Computed values

Compound	Symmetry	Theory	Conduction-band density-of-states effective mass [m₀]	Conduction-band effective DOS at room temperature [per cm³]	Energy separation to the next conduction band [eV]	Hole effective mass [m₀]	Valence-band density-of-states effective mass [m₀]	Hole effective density of states (Nv) at room temperature [per cm³]
RbPBr3	P-1, no. 2	r2SCAN+rVV10	1.4	4.2e+19	0.34	3.4	4.3	2.2e+20
Ba3GeS5	I4/mcm	r2SCAN+rVV10	0.59	1.1e+19	0.31	0.82	0.87	2e+19